Compound, Space group, System, Method, Substitution energy E_sub [eV]
AgSbGa2S5, -, "Sn substituting for Sb in a sheet, 1 in 4", PET-OMat-S (machine-learned potential), -0.53
Y7Rh3, "P6_3mc, no. 186", "substitutional Lu on the Y site (site 1 of 3), site fraction 1/28", HSE06, -0.10